First-principles data

Calculations on the (010) ordered Ge0.5Si0.5O2 surface [Pc] (t_film = 7.1 Å) with PBEsol yield an electron affinity χ of 4.95 eV.